compound; space group; method; result
monoclinic Mo3InLiK2O12; P21; DFT (r2SCAN); "elastic constant (C11) 84.6 GPa; elastic constant (C12) 25.4 GPa; elastic constant (C13) 22.9 GPa; elastic constant (C22) 52.4 GPa; elastic constant (C23) 31.1 GPa; elastic constant (C33) 73.2 GPa"
orthorhombic NbInO4; Cmmm; DFT (r2SCAN); "elastic constant (C44) 58.2 GPa; elastic constant (C55) 116 GPa; elastic constant (C66) 28.2 GPa"